Computed values

r2SCAN+SOC gives hexagonal Ti₆InSn₂ (space group P6̄2m) a D(E) averaged from about 0.2 eV below to about 0.2 eV above E_F of 0.757 states/eV per atom.

HSE06 gives tetragonal Na₂LiSbS₄ (space group P4̄2m) a theoretical direct gap E_g,dir of 4.118 eV.

vdW-DF3-opt2 gives hexagonal BaCu (space group P6₃/mmc) a theoretical band-gap energy of 0.00 eV.

PET-MAD-S 1.6 (machine-learned potential) predicts that tetragonal BaZnGa₃ (space group I4̄m2) has a G_Hill of 34.20 GPa, an isotropic Young's modulus in the Voigt–Reuss–Hill (VRH) scheme of 83.34 GPa, a c11 of 92.13 GPa, a c12 of 22.81 GPa, a c13 of 32.99 GPa and a c33 of 82.24 GPa.